Task: estimate the PBEsol on HSE06 geometries result for a Ti-for-Zr substitution complexed with a N-for-O substitution in monoclinic ZrO2 (P21/c) (charge 0, spin 1/2, on the O site with 3 Zr at a mean 2.09 Å, about C1 symmetry, nucleus: Zr with 6 O at 2.05 to 2.25 Å and 1 N at 2.18 Å, 2.18 Å from the atom with the most spin) (remark: hardly checked against measurements for such a metal; this charge is never the stable one; the isotropic part lacks core polarization).
Answer: axial ⁹¹Zr hyperfine coupling b (A∥ = a + 2b) -1.26 MHz

Task: estimate the PBEsol on HSE06 geometries result for Al on Zr's site next to Ti on Hf's site in HfZrO4 (Pc) (polar orthorhombic phase, Hf and Zr in alternate (001) planes, charge -2, spin 1/2, about C1 symmetry, nucleus: Zr with 7 O at 2.05 to 2.23 Å, 3.4 Å from the atom with the most spin) (remark: hardly checked against measurements for such a metal; the isotropic part lacks core polarization).
Answer: axial ⁹¹Zr hyperfine coupling b (A∥ = a + 2b) 0.03 MHz

Task: estimate the PBEsol on HSE06 geometries result for a Zr-for-Al substitution complexed with a Zn-for-Al substitution in wurtzite AlN (P63mc) (charge +1, spin 1/2, about Cs symmetry, nucleus: Zr with 5 N at 2.03 to 2.93 Å, part of the defect, 4.98 Å from the atom with the most spin) (remark: the isotropic part lacks core polarization).
Answer: axial ⁹¹Zr hyperfine coupling b (A∥ = a + 2b) -1.28 MHz

Q: What does PBEsol on HSE06 geometries give for a P-for-Si substitution complexed with an Al-for-Si substitution in zircon-type ZrSiO4 (charge +1, spin 1/2, about Cs symmetry, nucleus: Zr with 8 O at 2.07 to 2.30 Å, 2.23 Å from the atom with the most spin) (remark: the isotropic part lacks core polarization)?
A: The axial ⁹¹Zr hyperfine coupling b (A∥ = a + 2b) is 0.34 MHz.

Q: What does PBEsol on HSE06 geometries give for a Zr-for-Hf substitution complexed with a Ti-for-Hf substitution in o-HfO2 (Pca21) (charge -2, spin 1, about C1 symmetry, nucleus: Zr with 7 O at 2.03 to 2.35 Å, part of the defect, 3.67 Å from the atom with the most spin) (remark: hardly checked against measurements for such a metal; the electron may be partly the host's own; the isotropic part lacks core polarization)?
A: The axial ⁹¹Zr hyperfine coupling b (A∥ = a + 2b) is -0.39 MHz.